Simulation summary

With MACE-MPA-0 (machine-learned potential), we obtain for AlLuY2O [P4/mmm] (remark: doubtful: the cell and its end members may not have kept one structure) a formation energy referenced to the Pm-3m phases of Y3AlO and Lu3AlO of 2.806 meV per atom.

Calculations on Al2Lu3Y3O2 [Fmmm] with OFR2 (remark: doubtful: the cell and its end members may not have kept one structure) yield a formation energy referenced to the Pm-3m phases of Y3AlO and Lu3AlO of 0.155 meV per atom.